Compound  Space group  Case  Method  Remark  Formation energy with the Fermi level at midgap [eV]
RbZn4B3O9  P2/c  Va_{Zn}, 4g position, fractional coordinates 0.49, 0.15, 0.12, growth environment where the defect forms most readily  r2SCAN with HSE06 band edges  further charges may be stable  2.13
2H-copper indium oxide  -  C_{O}, at the chemical potential limit most favorable to the defect  r2SCAN with HSE06 band edges  -  6.53